At the r2SCAN meta-GGA level, an O atom (bonded to 2 In, 1 Ga and 1 Zn; 2.73 Å from the defect) at an O vacancy with one H 3.1 Å away (charge -1; as H on metal; the missing O was bonded to 1 In, 2 Ga and 1 Zn; the metals nearest to the vacant site are Zn at 1.6 Å, In at 2.0 Å, Ga at 2.3 Å, In at 3.2 Å and Ga at 3.4 Å) in InGaZnO₄ (amorphous, low density, 5.24 g/cm³) (remark: not checked against measurements; a learned potential made the glass; it may ionize in a larger cell; metals trap two of the electrons, and in HSE06 such forms are almost never as stable as charge +1; without the cell's charged background, about 0.2 eV higher per unit of positive charge; with the core hole its sign may differ) shows an O 1s binding energy shift in the initial-state approximation, relative to the O mean in the pristine film of 0.12 eV and an initial-state O 1s core-level shift (CLS) from the same atom's binding energy in the pristine structure of 0.15 eV.
At the r2SCAN meta-GGA level, an O atom (bonded to 2 In and 2 Zn; 2.88 Å from the defect) at an O vacancy (charge +2; the missing O was bonded to 1 In and 3 Zn; nearest metals Zn at 2.1 Å, Zn at 2.3 Å, In at 2.6 Å, Zn at 2.9 Å and Zn at 2.9 Å) in amorphous In-Zn oxide (In:Zn = 1:2) (remark: not checked against measurements; a learned potential made the glass; without the cell's charged background, about 0.2 eV higher per unit of positive charge; with the core hole its sign may differ) shows an O 1s binding energy shift in the initial-state approximation, relative to the O mean in the pristine film of 0.35 eV and an initial-state O 1s core-level shift (CLS) from the same atom's binding energy in the pristine structure of 0.20 eV.
According to r2SCAN meta-GGA, an O atom (bonded to 3 In and 1 Zn; 3.39 Å from the defect) at an O vacancy holding one H (charge +1; as H on metal; the missing O was bonded to 4 In; nearest metals In at 2.0 Å, In at 2.2 Å, In at 2.2 Å, In at 2.3 Å and Ga at 3.3 Å) in amorphous In-Ga-Zn oxide (In:Ga:Zn = 3:2:1) (remark: not checked against measurements; a learned potential made the glass; without the cell's charged background, about 0.2 eV higher per unit of positive charge; with the core hole its sign may differ) has an O 1s binding energy shift in the initial-state approximation, relative to the O mean in the pristine film of 0.36 eV and an initial-state O 1s core-level shift (CLS) from the same atom's binding energy in the pristine structure of 0.10 eV.
At the r2SCAN meta-GGA level, an O atom (bonded to 4 In; 2.75 Å from the defect) at interstitial H (charge -1; as a hydroxyl; nearest metals Zn at 2.5 Å, In at 2.5 Å, In at 2.7 Å, In at 2.8 Å and In at 3.0 Å) in amorphous mixed oxide of indium, gallium and zinc in the atomic proportions 4:1:1 (remark: not checked against measurements; a learned potential made the glass; metals trap two of the electrons, and in HSE06 such forms are almost never as stable as charge +1; includes a lasting rearrangement of the glass; without the cell's charged background, about 0.2 eV higher per unit of positive charge; with the core hole its sign may differ) shows an O 1s binding energy shift in the initial-state approximation, relative to the O mean in the pristine film of 0.05 eV and an initial-state O 1s core-level shift (CLS) from the same atom's binding energy in the pristine structure of -0.30 eV.
According to r2SCAN meta-GGA, an O atom (neighbours Ga at 1.84 Å (which has 4 O), Ga at 1.86 Å (4 O), Ga at 1.87 Å (3 O); 2.72 Å from the defect) at interstitial H (charge -1; as H on metal; nearest metals Ga at 1.5 Å, Ga at 2.6 Å, Ga at 2.6 Å, Ga at 2.7 Å and Ga at 3.4 Å) in Ga₂O₃ in the amorphous phase (remark: not checked against measurements; a learned potential made the glass; usually not the lowest form at this charge; without the cell's charged background, about 0.2 eV higher per unit of positive charge; with the core hole its sign may differ) has an O 1s binding energy shift in the initial-state approximation, relative to the O mean in the pristine film of -0.04 eV and an initial-state O 1s core-level shift (CLS) from the same atom's binding energy in the pristine structure of -0.40 eV.